Relaxed structures from a DFT study of C on P's site at the P core of the 30° Shockley partial in GaP (F-43m)

They can include metastable forms and reference structures, such as a clean host or a free molecule. Learned potentials proposed many of the starting structures, and made any amorphous part.

The defect in the dipole's cell (CGa288P287, net moment 1 μB), relaxed in r2SCAN:
576
Lattice="20.6184 -18.908 0.9328 19.5518 18.908 -0.8187 0 0 15.4207" pbc="T T T"
P 12.016 9.04 -0.343
Ga 27.646 9.888 -0.275
P 16.526 5.883 -0.173
Ga 25.444 6.698 -0.192
P 18.738 9.028 -0.157
P 25.432 9.056 -0.199
Ga 14.26 9.82 -0.226
Ga 20.966 9.813 -0.15
P 14.287 12.189 -0.204
P 21.068 2.744 -0.061
Ga 16.578 3.52 -0.108
Ga 23.282 3.539 -0.085
P 23.228 5.898 -0.141
Ga 18.757 6.667 -0.142
P 20.971 12.173 -0.119
Ga 16.531 12.968 -0.131
Ga 23.195 12.957 -0.145
P 16.596 15.332 -0.052
P 23.226 15.314 -0.074
Ga 18.843 16.131 -0.025
P 12.435 -0.528 0.142
Ga 14.577 0.349 0.056
Ga 21.173 0.385 0.053
Ga 25.824 -2.75 0.239
Ga 12.182 -2.951 0.308
P 28.168 -6.676 0.392
C 10.324 -3.719 0.445
P 30.425 -3.455 0.397
Ga 30.407 -5.848 0.485
Ga 10.319 -5.708 0.454
P 8.125 -6.681 0.57
Ga 5.893 -2.817 0.687
Ga 32.695 -2.717 0.815
P 5.913 -0.431 0.822
Ga 3.773 0.414 0.924
P 39.639 -0.407 1.05
Ga 37.437 0.401 1.104
P 32.879 -0.361 1.203
P 4.066 2.765 1.152
Ga 6.341 3.525 1.219
P 6.388 5.892 1.319
Ga 33.177 3.627 1.433
P 33.2 5.971 1.471
Ga 8.641 6.652 1.501
P 9.23 -0.65 1.609
P 10.984 2.686 1.626
P 30.963 2.901 1.619
Ga 28.756 6.749 1.61
P 28.745 9.09 1.629
Ga 10.895 9.85 1.56
Ga 13.207 3.519 1.733
P 13.161 5.884 1.659
P 26.559 5.913 1.726
Ga 15.397 6.672 1.738
P 15.386 9.037 1.715
Ga 24.305 9.82 1.734
P 17.717 2.741 1.843
P 24.402 2.75 1.846
Ga 26.604 3.555 1.784
P 19.882 5.886 1.794
Ga 22.105 6.674 1.786
P 22.083 9.031 1.773
Ga 17.622 9.818 1.768
P 17.639 12.182 1.799
P 24.303 12.172 1.763
Ga 19.872 12.967 1.818
P 28.905 -0.392 1.927
Ga 19.939 3.528 1.853
P 19.927 15.33 1.896
Ga 22.16 16.124 1.878
P 15.636 -0.407 2.034
P 22.32 -0.405 1.981
Ga 11.301 0.354 1.98
Ga 17.846 0.384 1.994
Ga 24.527 0.392 1.95
P 18.013 -16.14 2.111
Ga 20.241 -15.344 2.082
P 20.226 -3.544 2.11
Ga 9.353 -3.018 2.067
Ga 15.72 -2.766 2.115
Ga 22.449 -2.762 2.115
P 20.298 -12.983 2.161
Ga 15.867 -12.169 2.217
Ga 22.532 -12.2 2.173
P 15.866 -9.818 2.242
P 22.551 -9.836 2.203
Ga 24.787 -9.057 2.248
Ga 18.087 -9.039 2.202
P 18.063 -6.683 2.187
P 24.779 -6.692 2.223
Ga 20.285 -5.903 2.173
P 13.512 -3.564 2.191
P 26.974 -3.537 2.207
Ga 30.963 0.638 2.166
Ga 11.404 -9.014 2.347
Ga 13.594 -5.911 2.272
Ga 27.014 -5.903 2.293
Ga 29.21 -2.727 2.256
P 29.28 -9.871 2.394
P 11.375 -6.665 2.352
P 31.534 -6.673 2.446
Ga 6.966 -5.948 2.492
P 7.064 -3.608 2.529
Ga 33.787 -5.919 2.647
Ga 7.244 0.353 2.621
P 33.842 -3.552 2.725
Ga 36.11 -2.78 2.818
P 2.734 -0.412 2.854
Ga 0.539 0.401 2.909
P 36.336 -0.417 3.016
Ga 34.155 0.384 3.098
P 7.508 2.687 3.131
P 34.255 2.766 3.315
Ga 32.093 6.753 3.414
Ga 9.781 3.434 3.477
Ga 29.871 3.713 3.549
P 9.775 5.828 3.46
P 29.858 6.031 3.538
P 12.016 9.038 3.514
Ga 12.013 6.655 3.561
Ga 14.258 9.822 3.631
Ga 27.634 9.848 3.575
P 14.347 2.736 3.704
P 27.72 2.768 3.706
P 16.527 5.887 3.682
P 23.228 5.892 3.712
Ga 18.759 6.671 3.714
Ga 25.443 6.69 3.66
P 18.743 9.033 3.697
P 25.419 9.044 3.654
Ga 20.973 9.82 3.703
P 14.28 12.193 3.655
P 20.986 12.182 3.733
Ga 16.525 12.968 3.729
Ga 23.215 12.971 3.704
P 21.071 2.743 3.791
Ga 16.582 3.524 3.751
Ga 23.282 3.535 3.768
P 16.581 15.332 3.815
P 23.29 15.335 3.765
Ga 18.824 16.128 3.836
P 18.998 -0.404 3.914
P 25.604 -0.406 3.916
Ga 14.462 0.381 3.934
Ga 21.203 0.385 3.899
Ga 27.788 0.392 3.852
P 21.336 -16.139 4.005
Ga 23.579 -15.346 4.018
P 16.874 -3.546 4.043
Ga 19.091 -2.762 4.023
P 12.227 -0.431 4.035
Ga 16.915 -15.338 4.057
P 16.963 -12.977 4.128
P 23.643 -12.984 4.104
Ga 19.188 -12.191 4.097
P 19.199 -9.83 4.126
Ga 21.427 -9.049 4.127
P 21.409 -6.688 4.11
Ga 16.945 -5.902 4.115
Ga 23.64 -5.911 4.136
P 23.584 -3.551 4.065
Ga 12.432 -2.794 4.135
Ga 25.813 -2.759 4.1
Ga 25.888 -12.209 4.168
P 12.533 -9.813 4.247
P 25.916 -9.839 4.189
Ga 14.754 -9.042 4.181
P 14.734 -6.694 4.174
P 28.17 -6.673 4.247
P 30.438 -3.457 4.25
Ga 28.16 -9.055 4.295
Ga 10.275 -5.891 4.302
Ga 30.412 -5.85 4.338
P 10.214 -3.515 4.259
P 8.068 -6.713 4.416
Ga 5.99 -2.804 4.498
P 6.195 -0.431 4.625
Ga 32.726 -2.747 4.654
Ga 3.952 0.388 4.742
Ga 30.983 0.635 4.798
P 39.58 -0.409 4.924
P 33.038 -0.408 5.029
Ga 37.386 0.404 4.988
P 4.095 2.753 4.996
Ga 6.357 3.518 5.053
P 6.398 5.889 5.162
Ga 33.192 3.629 5.262
P 33.203 5.973 5.322
Ga 8.646 6.654 5.348
P 30.988 2.885 5.424
Ga 10.895 9.853 5.415
P 10.944 2.666 5.505
P 13.151 5.872 5.519
Ga 28.751 6.747 5.491
P 28.742 9.086 5.493
Ga 13.192 3.5 5.599
Ga 26.597 3.555 5.623
P 19.885 5.888 5.648
P 26.553 5.911 5.583
Ga 15.392 6.665 5.594
Ga 22.107 6.672 5.639
P 15.384 9.032 5.569
P 22.08 9.029 5.628
Ga 17.623 9.815 5.621
Ga 24.301 9.811 5.591
P 24.295 12.165 5.623
P 17.726 2.745 5.695
P 24.396 2.748 5.704
Ga 19.946 3.53 5.707
P 17.643 12.179 5.651
Ga 19.878 12.968 5.668
P 19.941 15.33 5.737
Ga 22.177 16.131 5.71
P 15.668 -0.408 5.832
P 29.051 -0.349 5.751
Ga 17.869 0.388 5.816
Ga 24.504 0.39 5.832
Ga 20.231 -15.34 5.942
P 22.302 -0.407 5.853
P 18.001 -16.138 5.972
P 20.293 -12.98 6.018
Ga 22.526 -12.192 6.03
P 18.062 -6.682 6.047
Ga 20.285 -5.903 6.032
P 13.573 -3.568 6.048
P 20.219 -3.545 5.967
Ga 15.772 -2.766 5.973
Ga 22.443 -2.764 5.972
Ga 11.179 0.353 6.039
Ga 15.871 -12.171 6.071
P 15.866 -9.819 6.101
P 22.55 -9.83 6.058
Ga 24.788 -9.051 6.104
Ga 18.087 -9.039 6.059
P 24.784 -6.685 6.078
Ga 13.615 -5.923 6.104
Ga 27.022 -5.893 6.148
P 26.991 -3.522 6.059
Ga 29.23 -2.695 6.099
P 29.282 -9.87 6.247
Ga 11.419 -9.066 6.19
P 11.405 -6.724 6.188
P 31.532 -6.671 6.303
Ga 9.173 -2.898 6.337
Ga 6.962 -5.973 6.369
P 6.962 -3.628 6.445
Ga 33.783 -5.912 6.51
P 33.829 -3.542 6.601
P 2.77 -0.404 6.644
Ga 36.095 -2.766 6.684
Ga 0.567 0.401 6.716
Ga 7.092 0.398 6.678
P 36.258 -0.397 6.905
Ga 34.054 0.443 7.016
P 7.466 2.73 7.01
P 9.162 -0.607 7.057
P 34.234 2.802 7.182
Ga 9.76 3.455 7.349
P 9.768 5.842 7.318
Ga 32.089 6.741 7.275
Ga 29.883 3.604 7.388
P 29.874 5.957 7.388
Ga 12.01 6.66 7.418
P 12.017 9.041 7.368
Ga 27.623 9.835 7.435
P 16.533 5.895 7.537
Ga 25.436 6.68 7.518
P 25.412 9.033 7.511
Ga 14.262 9.821 7.485
P 14.288 12.19 7.506
P 14.372 2.738 7.558
P 21.067 2.741 7.649
P 27.706 2.779 7.554
Ga 16.595 3.537 7.603
Ga 23.28 3.533 7.626
P 23.221 5.89 7.569
Ga 18.764 6.674 7.569
P 18.741 9.034 7.554
Ga 20.969 9.816 7.56
P 20.974 12.176 7.591
Ga 16.533 12.97 7.579
Ga 23.199 12.958 7.564
P 23.225 15.318 7.633
Ga 27.879 0.432 7.652
P 16.601 15.334 7.659
Ga 18.851 16.131 7.686
P 18.963 -0.401 7.779
P 25.67 -0.394 7.751
Ga 14.625 0.391 7.767
Ga 21.175 0.383 7.763
P 21.345 -16.14 7.85
Ga 16.91 -15.335 7.919
Ga 23.588 -15.348 7.86
P 16.881 -3.543 7.918
P 23.59 -3.544 7.919
Ga 19.095 -2.759 7.887
Ga 25.821 -2.751 7.949
P 12.471 -0.446 7.853
P 16.961 -12.975 7.987
P 23.646 -12.986 7.95
Ga 19.186 -12.19 7.954
Ga 25.893 -12.217 8.017
P 19.2 -9.829 7.983
P 25.918 -9.845 8.041
Ga 14.748 -9.043 8.039
Ga 21.429 -9.047 7.983
P 14.723 -6.688 8.034
P 21.414 -6.686 7.966
Ga 16.94 -5.902 7.975
Ga 23.645 -5.906 7.99
Ga 12.493 -2.814 7.993
P 12.525 -9.817 8.12
Ga 28.16 -9.058 8.149
P 28.168 -6.675 8.103
P 30.425 -3.454 8.107
Ga 10.32 -6.053 8.16
Ga 30.407 -5.847 8.195
P 10.343 -3.74 8.161
P 8.073 -6.736 8.279
Ga 5.881 -2.795 8.392
Ga 32.695 -2.716 8.526
P 5.914 -0.416 8.529
Ga 3.767 0.418 8.633
P 39.64 -0.406 8.76
Ga 37.438 0.401 8.814
P 32.879 -0.36 8.913
P 4.063 2.768 8.862
Ga 6.335 3.534 8.928
P 6.387 5.899 9.029
Ga 33.176 3.63 9.147
P 33.198 5.974 9.189
Ga 8.642 6.654 9.212
P 9.219 -0.614 9.324
P 10.986 2.69 9.337
P 30.963 2.902 9.331
Ga 28.755 6.74 9.324
P 28.744 9.081 9.343
Ga 10.895 9.851 9.271
Ga 13.212 3.523 9.447
P 13.162 5.888 9.37
P 26.557 5.908 9.438
Ga 15.399 6.675 9.45
P 15.387 9.039 9.426
Ga 24.302 9.815 9.449
Ga 26.603 3.55 9.496
P 19.883 5.888 9.505
Ga 22.106 6.673 9.498
P 22.081 9.031 9.484
Ga 17.624 9.82 9.479
P 17.641 12.184 9.509
P 24.3 12.17 9.475
Ga 19.875 12.969 9.529
P 28.905 -0.392 9.638
P 17.721 2.745 9.555
P 24.401 2.748 9.558
Ga 19.943 3.529 9.565
P 19.934 15.331 9.609
Ga 22.17 16.126 9.598
P 15.647 -0.403 9.749
P 22.319 -0.406 9.693
Ga 11.307 0.363 9.712
Ga 17.855 0.388 9.708
Ga 24.527 0.39 9.662
P 18.013 -16.14 9.822
Ga 20.241 -15.343 9.792
P 20.223 -3.544 9.827
Ga 15.77 -2.763 9.85
Ga 22.447 -2.763 9.828
P 20.298 -12.983 9.871
Ga 15.867 -12.171 9.929
Ga 22.531 -12.199 9.884
P 22.55 -9.836 9.913
Ga 18.087 -9.039 9.914
P 18.064 -6.682 9.901
P 24.778 -6.692 9.934
Ga 20.286 -5.902 9.886
P 13.568 -3.562 9.94
P 26.973 -3.537 9.917
Ga 30.963 0.638 9.878
P 15.865 -9.819 9.957
Ga 24.787 -9.058 9.958
Ga 13.611 -5.919 9.975
Ga 27.014 -5.903 10.004
Ga 9.207 -2.9 10.047
Ga 29.209 -2.726 9.966
P 29.28 -9.87 10.104
Ga 11.419 -9.062 10.082
P 11.403 -6.719 10.109
P 31.534 -6.672 10.156
Ga 6.968 -5.962 10.227
P 6.986 -3.612 10.27
Ga 7.223 0.381 10.339
Ga 33.788 -5.918 10.357
P 33.843 -3.551 10.435
Ga 36.112 -2.78 10.527
P 2.737 -0.411 10.567
Ga 0.54 0.401 10.619
P 36.337 -0.417 10.726
Ga 34.155 0.384 10.809
P 7.503 2.703 10.843
P 34.256 2.766 11.026
Ga 32.093 6.755 11.14
Ga 9.784 3.435 11.194
P 9.775 5.829 11.171
P 12.016 9.038 11.225
Ga 29.871 3.714 11.262
P 29.858 6.032 11.253
Ga 12.013 6.655 11.274
Ga 14.258 9.822 11.342
Ga 27.634 9.848 11.29
P 14.346 2.735 11.416
P 27.72 2.768 11.418
P 16.526 5.886 11.393
P 23.228 5.892 11.424
Ga 18.758 6.671 11.425
Ga 25.443 6.691 11.372
P 18.742 9.033 11.409
P 25.419 9.044 11.366
Ga 20.973 9.82 11.416
P 14.28 12.193 11.365
P 20.986 12.182 11.445
Ga 16.525 12.968 11.439
Ga 23.215 12.972 11.422
P 21.071 2.743 11.503
Ga 16.581 3.524 11.462
Ga 23.282 3.535 11.48
P 16.582 15.332 11.525
P 23.291 15.335 11.495
Ga 18.826 16.128 11.547
P 18.998 -0.404 11.63
P 25.604 -0.406 11.627
Ga 14.46 0.38 11.647
Ga 21.204 0.385 11.612
Ga 27.788 0.393 11.563
P 21.336 -16.14 11.715
Ga 23.578 -15.346 11.73
Ga 19.092 -2.762 11.748
Ga 16.916 -15.338 11.768
P 16.963 -12.977 11.84
P 23.643 -12.984 11.815
Ga 19.188 -12.191 11.808
P 19.199 -9.83 11.838
Ga 21.428 -9.049 11.838
P 21.409 -6.688 11.822
Ga 16.945 -5.902 11.83
Ga 23.64 -5.911 11.847
P 23.585 -3.551 11.777
P 16.875 -3.546 11.787
Ga 25.813 -2.759 11.811
P 12.223 -0.432 11.756
Ga 25.888 -12.208 11.881
P 25.916 -9.839 11.9
Ga 14.754 -9.039 11.896
P 14.734 -6.69 11.889
Ga 12.43 -2.795 11.866
P 12.534 -9.812 11.994
Ga 28.16 -9.055 12.006
P 28.17 -6.673 11.957
Ga 10.275 -5.887 12.035
Ga 30.412 -5.85 12.048
P 30.438 -3.457 11.959
P 8.068 -6.713 12.143
P 10.216 -3.51 12.09
Ga 5.99 -2.799 12.268
P 6.195 -0.428 12.342
Ga 32.726 -2.748 12.363
Ga 3.951 0.389 12.458
Ga 30.983 0.635 12.509
P 39.582 -0.41 12.634
P 33.038 -0.409 12.739
Ga 37.387 0.403 12.698
P 4.095 2.754 12.708
Ga 6.357 3.517 12.774
P 6.398 5.888 12.875
Ga 33.193 3.627 12.975
P 33.206 5.97 13.04
P 30.989 2.884 13.136
Ga 8.646 6.653 13.061
Ga 10.895 9.853 13.126
P 10.941 2.657 13.216
P 13.149 5.866 13.23
Ga 28.752 6.758 13.205
P 28.744 9.097 13.209
Ga 13.185 3.493 13.312
Ga 26.598 3.56 13.335
P 26.556 5.917 13.295
Ga 15.389 6.661 13.305
P 15.383 9.029 13.279
P 22.081 9.028 13.34
Ga 17.621 9.813 13.333
Ga 24.302 9.814 13.306
P 24.295 12.164 13.337
P 17.722 2.741 13.407
P 24.398 2.75 13.415
Ga 19.943 3.528 13.419
P 19.883 5.886 13.359
Ga 22.106 6.672 13.351
P 17.641 12.177 13.361
Ga 19.875 12.967 13.379
Ga 22.17 16.13 13.431
P 15.658 -0.413 13.546
P 29.052 -0.349 13.462
Ga 17.86 0.383 13.529
Ga 24.505 0.392 13.543
P 19.935 15.329 13.451
P 22.304 -0.406 13.565
P 18.002 -16.138 13.682
Ga 20.232 -15.341 13.653
P 20.294 -12.98 13.728
Ga 22.527 -12.192 13.741
Ga 20.284 -5.904 13.744
P 20.223 -3.545 13.685
Ga 15.721 -2.772 13.707
Ga 22.446 -2.764 13.686
Ga 15.871 -12.168 13.783
P 15.867 -9.817 13.815
P 22.551 -9.83 13.769
Ga 24.789 -9.052 13.816
Ga 18.088 -9.038 13.771
P 18.061 -6.682 13.761
P 24.785 -6.685 13.789
Ga 13.597 -5.907 13.808
P 13.51 -3.56 13.81
P 26.992 -3.523 13.769
Ga 29.231 -2.695 13.81
Ga 11.164 0.34 13.772
Ga 11.405 -9.012 13.926
P 11.383 -6.665 13.947
Ga 27.023 -5.893 13.858
P 29.282 -9.871 13.957
P 31.532 -6.671 14.013
Ga 6.958 -5.964 14.106
Ga 33.783 -5.913 14.221
P 7.017 -3.626 14.184
P 33.829 -3.543 14.311
Ga 9.3 -3.012 14.31
Ga 36.094 -2.767 14.393
P 2.769 -0.405 14.357
Ga 0.567 0.401 14.428
Ga 7.105 0.375 14.397
P 36.259 -0.398 14.615
Ga 34.055 0.44 14.726
P 7.47 2.716 14.722
P 9.166 -0.642 14.777
P 34.236 2.798 14.892
P 9.767 5.839 15.028
Ga 32.087 6.751 14.985
Ga 9.76 3.452 15.059
Ga 29.883 3.607 15.098
P 29.874 5.961 15.098
Ga 12.009 6.658 15.128
P 14.355 2.71 15.268
P 27.707 2.781 15.265
Ga 27.879 0.434 15.362
P 18.96 -0.401 15.489
P 25.672 -0.393 15.461
P 21.345 -16.141 15.561
Ga 16.911 -15.336 15.629
Ga 23.588 -15.349 15.574
P 16.87 -3.544 15.628
P 23.594 -3.544 15.63
Ga 19.085 -2.759 15.597
P 16.963 -12.975 15.697
P 23.647 -12.987 15.661
Ga 19.188 -12.19 15.665
Ga 25.894 -12.219 15.73
P 19.202 -9.83 15.693
Ga 14.744 -9.031 15.749
Ga 21.43 -9.048 15.694
P 14.711 -6.68 15.743
P 21.415 -6.687 15.676
Ga 16.928 -5.902 15.685
Ga 23.646 -5.906 15.701
P 12.523 -9.805 15.831
P 25.918 -9.846 15.753
Ga 28.16 -9.058 15.86
